In the lab, unstrained MgTe (β, wurtzite, P63mc) shows a band gap of 3.49 eV (direct).
Task: estimate the PBE0@PBE result for wurtzite MgTe (P63mc, No. 186) (under biaxial strain of -1.2% in the (0001) plane).
Answer: calculated minimum direct energy gap 3.984 eV